{"compound": "AgCo₉Sn₂", "space_group": "P3̄m1", "method": "DFT (PBEsol)", "DOS within ~0.4 eV of EF [states/eV per atom]": 1.311, "DOS spin polarization near EF [%]": -67.92, "max. atomic spin moment ms [Bohr magnetons]": 1.802}
{"compound": "NpSi₂", "space_group": "C2/c", "system": "+3.6% uniaxial strain along [010]", "method": "DFT (LDA)", "DOS within ~0.4 eV of EF [states/eV per atom]": 1.982, "max. atomic spin moment ms [Bohr magnetons]": 3.314}
{"compound": "C₁₄H₁₀N₄S₄", "space_group": "C2/m", "system": "-3.6% uniaxial strain along [001], other dimensions held", "method": "rVV10", "DOS within ~0.4 eV of EF [states/eV per atom]": 0.176, "strain energy [meV/atom]": 3.656, "longitudinal stress in uniaxial tension (+) or compression (−) [GPa]": -3.340}
{"compound": "Hf2Nb3AlN6", "space_group": "Amm2", "method": "hybrid DFT (HSE06)", "DOS within ~0.4 eV of EF [states/eV per atom]": 0.238}
{"compound": "Mg3PdAu5Zn3", "space_group": "Imm2", "system": "+1% uniaxial strain along [100]", "method": "DFT (PBEsol)", "DOS within ~0.4 eV of EF [states/eV per atom]": 0.261, "strain energy [meV/atom]": 0.515, "longitudinal stress in uniaxial tension (+) or compression (−) [GPa]": 0.541}
{"compound": "Ta₁₂TiW₂Zr", "space_group": "Fm3̄", "system": "+3% uniaxial strain along [110]", "method": "DFT (r2SCAN)", "DOS within ~0.4 eV of EF [states/eV per atom]": 0.903, "strain energy [meV/atom]": 6.991, "longitudinal stress in uniaxial tension (+) or compression (−) [GPa]": 4.153}
{"compound": "Mn₃TiV₆Zr₂", "space_group": "Immm", "system": "+1% uniaxial strain along [001]", "method": "r2SCAN+rVV10", "DOS within ~0.4 eV of EF [states/eV per atom]": 1.008}
{"compound": "WTiSSe3", "space_group": "C2/m", "system": "at 1.5 GPa", "method": "GFN1-xTB (tight binding)", "DOS within ~0.4 eV of EF [states/eV per atom]": 0.770}